{"formula": "α-cristobalite SiO2(101) with 2.4 OSiMe3 and 2.4 OH per nm²", "case": "reaction O-H* + AlMe3 → O-AlMe2* + CH4 (first ligand exchange), simulation cell of area 1.63 nm²", "xc": "HSE06-D3(BJ)//r²SCAN+rVV10 with a CCSD(T) cluster correction", "remark": "not checked against measurements", "energy change on reactant adsorption (adsorbed minus separated) [eV]": -0.99, "E_rxn (non-interacting reactants to non-interacting products) [eV]": -2.26, "reaction energy ΔEr before product desorption, referenced to the separated reactants [eV]": -2.04}